{"compound": "V-substituted 2H-WS2 (P63/mmc, 3.12% of W replaced, N_V = 5.7×10²⁰ cm⁻³)", "system": "bulk layered host at its undoped r2SCAN+rVV10 lattice constants, regularly spaced neutral dopants, without spin-orbit effects", "method": "HSE06 on r2SCAN+rVV10 geometries", "remark": "not checked against measurements", "band velocity relative to the undoped band's (corrected for the array's band folding, at the Fermi surface)": 1.01, "spectral weight kept by the unfolded band (at the Fermi surface) [%]": 82, "share of the band on V (at the Fermi surface) [%]": 11, "share of the band on the replaced atom before doping (at the Fermi surface) [%]": 2.1}
{"compound": "Si(NH2)2(OH)-NHSiH3 + H3PO4 reaction in water (Si–N bond breaking, silicon nitride cluster model)", "system": "4 additional explicit H₂O, etchant at 1 mol L⁻¹, associative reaction path", "method": "ωB97M-V/SMD//B3LYP-D4", "remark": "this method missed its lab check", "Gibbs energy of the reactant complex relative to the separated reactants (25 °C) [kJ/mol]": -1.6, "Gibbs energy of the first intermediate relative to the separated reactants (adduct, 25 °C) [kJ/mol]": -35.5, "Gibbs energy of the second transition state relative to the separated reactants (3 H transfers, 25 °C) [kJ/mol]": -18.7, "Gibbs energy of the second intermediate relative to the separated reactants (adduct, 25 °C) [kJ/mol]": -61.7, "Gibbs energy of the third transition state relative to the separated reactants (Si-O forms, 25 °C) [kJ/mol]": -31.5, "Gibbs energy of the third intermediate relative to the separated reactants (adduct, 25 °C) [kJ/mol]": -33.1}
{"compound": "α-quartz O2Si", "system": "Li(i)–B(Si) center, charge +1, spin 1/2, about C1 symmetry, nucleus: Si with 4 O at 1.60 to 1.63 Å, 3.45 Å from the atom with the most spin", "method": "r2SCAN on HSE06 geometries", "net spin on the atom (in its Voronoi cell) [electrons]": 0.000}
{"compound": "amorphous HfO2 with 6.7 OH per nm²", "system": "C atom (in C6H16HfN2; bonded to 3 H and N; one of 2 alike) of the adsorbed product of the step O-H* + O-Hf(NEtMe)3* → (O)2Hf(NEtMe)2* + HNEtMe (earlier: Hf(NEtMe)4 binds at O-H and loses NEtMe as HNEtMe), coverage 0.84 per nm²", "method": "HSE06 ΔSCF on r2SCAN+rVV10 geometries", "remark": "its lab check passed, but had no case like this; one small patch, and a learned potential made the glass; the product may have lower forms", "core-level C 1s binding energy (from the vacuum level of the adsorbate-free surface, calibrated to one measured line) [eV]": 289.88}